Task: estimate the DFT-PBEsol result for NbW4Co5 (P4/mmm).
Answer: softest optical mode frequency at q = 0 (negative if unstable) 49.10 cm-1

Task: estimate the DFT-r2SCAN result for KSrSb (P6$_3$/mmc).
Answer: softest optical mode frequency at q = 0 (negative if unstable) 71.62 cm-1

Task: estimate the DFT-HSE06 result for Nb2MoNi (Fm-3m).
Answer: softest optical mode frequency at q = 0 (negative if unstable) 151.5 cm-1

Task: estimate the PET-OMat-S (machine-learned potential) result for HgAlSbS (R3m).
Answer: softest optical mode frequency at q = 0 (negative if unstable) 27.16 cm-1